Within PBEsol, Er1 Pt5 (#191) is found to have a magnetization M of 0.43 μB per atom.

Within PET-OMAD-S+D3(BJ) (machine-learned potential), Al4 As4 In3 P3 (#160) is found to have an average volume per atom of 23.3 Å^3/atom.

AuCu5Sn6 (P-3m1) (+1.5% uniaxial strain along [0001], other dimensions held) was studied in AM05, where its DOS within ~0.4 eV of EF equals 0.324 states/eV per atom, its strain energy per atom equals 2.267 meV/atom and its applied uniaxial stress (σ > 0 for tension) equals 2.347 GPa.

ordered Sc0.5Ga0.5N (#123) (under biaxial strain of +0.5% in the (100) plane) was studied in PET-OMAD-S (machine-learned potential), where its average volume per atom equals 10.5 Å^3/atom.

Hf2ZrNbO8 (P-4m2) (-1.2% biaxial strain in the (001) plane) was studied in PBEsol, where its calculated band gap equals 0.00 eV.

Within PBEsol, Ba1 P2 Ru2 (#139) is found to have a DOS within ~0.2 eV of EF of 0.320 states/eV per atom, a directionally averaged bare plasma frequency of 3.373 eV, an unscreened plasma energy in the basal plane of 3.591 eV, a bare c-axis plasma frequency ωp,c of 2.890 eV, a ρ × λ (directional average) of 22.97 10⁻¹⁶ Ω m² and a ρλ perpendicular to the c-axis of 20.99 10⁻¹⁶ Ω m².

Within optB88-vdW, Bi1 Cl2 Cu1 Te1 (#63) is found to have an effective mass of electrons of 0.32 m_0.

Within PBEsol, Mg1 O2 Sn1 (#11) (-1.5% biaxial (001) strain at constant perpendicular cell length) is found to have a calculated lowest direct band-gap energy E_dir of 2.216 eV.